When the (111) surface of fcc rhodium roughened by randomly placing 0.25 ML of rhodium atoms on lattice sites (mean of 2 samples, 100 Å² surface cell) is calculated with DFT-r2SCAN (remark: not checked against measurements), the k∥-conserving fraction of electron reflection is 0.38 and the proportion of electrons scattered into another band on reflection is 0.49.